r2SCAN run on Pd₂Si in P6̄2m, Ru diffusion by exchange with a vacancy, on Pd's site, paired with a vacancy of Pd (remark: not checked against measurements) finished: solute-vacancy binding energy (positive if they attract) = 0.10 eV
RPBE on r2SCAN geometries run on RuTi in Pm3̄m, Nb diffusion by exchange with a vacancy, on Ru's site, paired with a vacancy of Ru (remark: not checked against measurements; a structure wasn't relaxed in its final electronic state) finished: solute-vacancy binding energy (positive if they attract) = -0.10 eV
r2SCAN run on Re in P6₃/mmc, Ca diffusion by exchange with a vacancy, on Re's site, paired with a vacancy of Re (remark: not checked against measurements; may not be converged with the cell's size) finished: solute-vacancy binding energy (positive if they attract) = 1.13 eV
RPBE on r2SCAN geometries run on Ti5Si3 in P63/mcm, Bi migration by the vacancy mechanism, on Ti's site, paired with a vacancy of Ti (remark: not checked against measurements) finished: solute-vacancy binding energy (positive if they attract) = 0.40 eV
RPBE on r2SCAN geometries run on RhAl in Pm3̄m, Sb diffusion by exchange with a vacancy, on Al's site, paired with a vacancy of Al (remark: not checked against measurements) finished: solute-vacancy binding energy (positive if they attract) = 0.63 eV
RPBE on r2SCAN geometries run on NiSi in Pnma, Pt diffusion by exchange with a vacancy, starting from Pt on Si's site and a vacancy of Si, whose lowest pair has Pt moved to Ni's site, axes b < a < c (remark: not checked against measurements; may not be converged with the cell's size; the host rearranges differently round the pair and the lone vacancy) finished: solute-vacancy binding energy (positive if they attract) = 0.29 eV
r2SCAN run on IrAl in Pm3̄m, K diffusion by exchange with a vacancy, on Ir's site, paired with a vacancy of Ir (remark: not checked against measurements; the ideal crystal is unstable in this method) finished: solute-vacancy binding energy (positive if they attract) = 0.07 eV
r2SCAN run on OsAl in Pm3̄m, Li diffusion by exchange with a vacancy, on Al's site, paired with a vacancy of Al (remark: not checked against measurements; a lower, disordered structure isn't counted; in the lowest pair an atom of Os has filled the Al vacancy and left its own site empty) finished: solute-vacancy binding energy (positive if they attract) = 0.37 eV
PBEsol on r2SCAN geometries run on IrSi in Pnma, Ge migration by the vacancy mechanism, on Si's site, paired with a vacancy of Si, axes b < a < c (remark: not checked against measurements) finished: solute-vacancy binding energy (positive if they attract) = 0.09 eV
r2SCAN run on TiB₂ in P6/mmm, Ge diffusion by exchange with a vacancy, on Ti's site, paired with a vacancy of Ti (remark: not checked against measurements; may not be converged with the cell's size) finished: solute-vacancy binding energy (positive if they attract) = 0.92 eV
PBEsol on r2SCAN geometries run on NiSi₂ in Fm3̄m, Os diffusion by exchange with a vacancy, on Ni's site, paired with a vacancy of Ni (remark: not checked against measurements) finished: solute-vacancy binding energy (positive if they attract) = 0.02 eV
optB86b-vdW on r2SCAN geometries run on TiSi2 in Cmcm, Ru migration by the vacancy mechanism, on Ti's site, paired with a vacancy of Ti, axes a < c < b (remark: not checked against measurements) finished: solute-vacancy binding energy (positive if they attract) = 0.11 eV
r2SCAN run on MoSi2 in I4/mmm, Nb migration by the vacancy mechanism, on Mo's site, paired with a vacancy of Mo (remark: not checked against measurements; may not be converged with the cell's size; a structure wasn't relaxed in its final electronic state) finished: solute-vacancy binding energy (positive if they attract) = 0.03 eV
optB86b-vdW on r2SCAN geometries run on Ta₂N in P3̄1m, Mg diffusion by exchange with a vacancy, on Ta's site, paired with a vacancy of Ta (remark: not checked against measurements) finished: solute-vacancy binding energy (positive if they attract) = 0.03 eV
RPBE on r2SCAN geometries run on TaB2 in P6/mmm, Y migration by the vacancy mechanism, on Ta's site, paired with a vacancy of Ta (remark: not checked against measurements) finished: solute-vacancy binding energy (positive if they attract) = 0.00 eV
RPBE on r2SCAN geometries run on ZrN in Fm3̄m, Bi diffusion by exchange with a vacancy, on N's site, paired with a vacancy of N (remark: not checked against measurements) finished: solute-vacancy binding energy (positive if they attract) = 0.18 eV